{"formula": "BaSr₂Ca₃ (110) surface", "sg": "P4/mmm, no. 123", "case": "film 9.7 angstroms in thickness", "xc": "r2SCAN+SOC", "density of states within about 0.2 eV of the Fermi level [states/eV per atom]": 1.487}
{"formula": "TiTe₄", "sg": "P4/mcc, no. 124", "xc": "r2SCAN+SOC", "remark": "doubtful: it includes the strain energy of another functional's geometry", "formation energy [eV/atom]": -0.5}